Calculated properties

orthorhombic Pu₃Co in #63, (010) slab, terminated by Pu over 2 Pu by r2SCAN -> surface energy 0.83 J/m²
Zr3Se in P42/n, (100) surface, ending in Zr over Se by r2SCAN -> outer atoms move out from slab middle (Zr) -0.27 Å
orthorhombic NaV₃(PO₄)₃ in #46 by r2SCAN -> energy above hull 0.0 meV/atom, cohesive energy 5.67 eV/atom, density 3.42 g/cm³
Ba2TiOF6 in Cc, (010) surface, ending in F over BaF, from the bulk band edges by r2SCAN -> electron affinity 3.22 eV
Ba2SnS3F2 in Pnma, (111) surface, ending in 2 S over half a plane of Sn, half a plane of S and Sn, from the bulk band edges by HSE06 -> ionization potential 6.85 eV
HoCuIn in P-62m, (0001) surface, ending in Ho3Cu over Cu2In3 by r2SCAN -> work function 3.21 eV
hexagonal BaZn(BO₃)F in #174, Al_Zn defect, in the growth that favours it most by r2SCAN with HSE06 band edges -> formation energy with Fermi level at valence band top (charge +1) -2.99 eV, formation energy with Fermi level at valence band top (charge -1) 6.95 eV
monoclinic Hf₄CuSi₄ in #12, (001) slab, terminated by a half layer of Cu over HfSi by r2SCAN -> outer atoms move out from slab middle (Cu) -0.41 Å
La3MoO6 in R-3 by r2SCAN+U -> net moment 0.00 μB per atom
triclinic RuP₃ in #2, Ge_P defect, site 2i at 0.33 0.08 0.32, in the growth that favours it most by r2SCAN with HSE06 band edges -> formation energy with Fermi level at valence band top (charge 0) 1.50 eV, formation energy with Fermi level at valence band top (charge -1) 1.53 eV
LaPO4 in P6222, (21-30) surface, ending in O (out of LaPO6) over O, half a plane of La2P2O2, O, LaPO5 (out of LaPO6) and O, from the bulk band edges by r2SCAN -> ionization potential 7.56 eV
orthorhombic Pt₃Ge₂ in #63, neutral V_Pt defect, site 4c at 0 0.47 0.25, Pt-rich by r2SCAN -> unrelaxed formation energy 1.02 eV, change of net moment 0.0 μB
monoclinic HfTiS₄ in #12 by r2SCAN+rVV10 -> exfoliation energy 19.5 meV/Å², exfoliation energy 70 meV/atom, layer ionisation energy 6.41 eV, layer electron affinity 5.70 eV
monoclinic Sc₃Te₄ in #12 by r2SCAN+rVV10 -> states at Fermi level with spin-orbit coupling 0.33 per eV per atom
stannite-type copper cadmium tin selenide, In_Cd defect, in the growth that favours it most by r2SCAN with HSE06 band edges (remark: further charges may be stable) -> formation energy with Fermi level in mid gap 0.03 eV
anatase titania, migration of the manganese interstitial, triply positive, unpaired electrons: 4 by r2SCAN (remark: this method missed its lab check) -> migration barrier (in all three dimensions) 0.95 eV